DFT results

Ga2Al4N3P3 (Cm), +1% biaxial strain in the (100) plane by DFT (PBEsol) (remark: doubtful: the gap is so narrow that the bands may be inverted) → mean electron effective mass 0.28 electron masses
VZr2Pt2S10 (P-3m1) by SCAN+rVV10 → net magnetic moment 0.07 μB per atom
CoAg (P3m1) by r2SCAN meta-GGA → net magnetic moment 0.94 μB per atom
HfPt2Se6 (C2/m) by rev-vdW-DF2 → hole mass (harmonic mean over directions) 0.509 m_e